Calculated properties

Within PBE, tetragonal CsPbFBr2 (space group P4/mmm) (-2.25% strain along [110], no Poisson relaxation) is found to have an average electron effective mass of 0.25 mₑ.
Within LDA, triclinic HFeO2 (space group P-1) (at 4 GPa) (remark: doubtful) is found to have an average electron effective mass of 4.58 mₑ.
Within PBE, tetragonal Ba2TiSnO6 (space group P4/mmm) (with the lattice vectors of Sr2TiSnO6) is found to have an average electron effective mass of 0.66 mₑ.
An isolated sheet of lead(II) selenite (biaxially strained in plane by +3%) was studied in PBE, where its average electron effective mass equals 1.16 mₑ.
titanium(IV) oxide-B (+1.2% [010] uniaxial strain) was studied in PBE, where its average electron effective mass equals 2.13 mₑ. In the lab, unstrained TiO2 (anatase, I41/amd) shows an electron mass of 1 m_e (single crystal).
orthorhombic Si2GeO6 (space group C222) (under biaxial strain of -1% in the (001) plane) was studied in LDA, where its average electron effective mass equals 0.54 mₑ.
Within LDA (VWN), trigonal InAlN2 (space group P3m1) is found to have an average electron effective mass of 0.14 mₑ.
Within PBEsol, trigonal Na2CuCl3 (space group P-3m1) is found to have an average electron effective mass of 0.36 mₑ.
Within PBEsol, orthorhombic MnCdB4H16 (space group Cmm2) (remark: doubtful) is found to have an average electron effective mass of 3.32 mₑ.
monoclinic WMo3S6Se2 (space group Pm) was studied in LDA (remark: doubtful), where its average electron effective mass equals 0.67 mₑ.
clinoenstatite-type magnesium metagermanate (+1.2% [001] uniaxial strain) was studied in PBE, where its average electron effective mass equals 0.36 mₑ.
Within r2SCAN, orthorhombic gallium sesquioxide (space group Pna21) (with the lattice vectors of Al2O3) is found to have an average electron effective mass of 0.31 mₑ. Measurements on unstrained Ga2O3 (β, C2/m) find an electron mass of 0.28 m_e (single crystal, approximate).
Within PBEsol, orthorhombic HfTiSi2O8 (space group Pmmm) (under biaxial strain of -3% in the (010) plane) is found to have an average electron effective mass of 0.72 mₑ.
Within r2SCAN+D3(BJ), trigonal WMo3S4Se4 (space group P3m1) (under biaxial strain of -1% in the (0001) plane) (remark: doubtful) is found to have an average electron effective mass of 0.62 mₑ.
Within PBE, trigonal Mg2SSe (space group P3m1) (at 6 GPa) is found to have an average electron effective mass of 0.24 mₑ.
trigonal Al3As2Sb (space group P3m1) was studied in r2SCAN, where its average electron effective mass equals 0.33 mₑ.
Within PBE, BaCaZr2O6 (space group P4/mmm) (on the lattice of BaSrZr2O6) is found to have an average electron effective mass of 0.52 mₑ.
rhombohedral HfZnO3 (space group R32) (+0.75% [0001] uniaxial strain) was studied in PBEsol, where its average electron effective mass equals 0.36 mₑ.
Within PBEsol, an isolated sheet of Sn2GeSe6 (biaxially strained in plane by +1.5%) is found to have an average electron effective mass of 0.30 mₑ.
rhombohedral indium gallium zinc oxide (space group R3m) was studied in PBE, where its average electron effective mass equals 0.18 mₑ. As measured, InGaZnO4 (amorphous) has an electron mass of 0.34 m_e.
Within r2SCAN, rhombohedral Sc2YInO6 (space group R3) (under biaxial strain of +0.5% in the (0001) plane) is found to have an average electron effective mass of 0.53 mₑ.
Within r2SCAN, orthorhombic HfSi2N4 (space group Imma) is found to have an average electron effective mass of 0.39 mₑ.
tetragonal PbAl2ZrO6 (space group P4/mmm) was studied in PBEsol, where its average electron effective mass equals 0.68 mₑ.
Mg2ZrTiO6 (space group P4/mmm) was studied in PBEsol, where its average electron effective mass equals 0.27 mₑ.
Within PBEsol, tetragonal Na2HgF4 (space group I4/mmm) (at 2 GPa) is found to have an average electron effective mass of 0.64 mₑ.
K6ZnS4 (space group P63mc) (+1.5% uniaxial strain along [11-20], other dimensions held) was studied in PBE, where its average electron effective mass equals 0.35 mₑ.
Within PBE, monoclinic TaVO5 (space group Pm) (at 1.5 GPa) (remark: doubtful) is found to have an average electron effective mass of 1.34 mₑ.
InGaPAs (space group I212121) was studied in PBE (remark: doubtful: the gap is so narrow that the bands may be inverted), where its average electron effective mass equals 0.02 mₑ.
Within PBE+U, orthorhombic GeTi2O6 (space group C222) (with the lattice vectors of GeHf2O6) is found to have an average electron effective mass of 1.43 mₑ.
In2Si2O7 (space group C2/m) (+1.5% biaxial strain in the (100) plane) was studied in LDA, where its average electron effective mass equals 0.36 mₑ.
Within r2SCAN+D3(BJ), ZrNCl (space group R-3m) (-4.5% biaxial strain in the (0001) plane, other dimensions held) is found to have an average electron effective mass of 0.70 mₑ.
cubic potassium bromide (space group Pm-3m) was studied in r2SCAN, where its average electron effective mass equals 0.34 mₑ. In the lab, KBr (Fm-3m) shows an electron mass of 0.7 m_e (polaron, cyclotron resonance).